Simulation summary

compound, space group, functional, result
GdNbN2S, P3m1, DFT-PBE, modulus of rigidity (G) 60 GPa; E-modulus 157 GPa
LaMnAl, Amm2, DFT (r2SCAN), magnetization M 0.34 Bohr magnetons per atom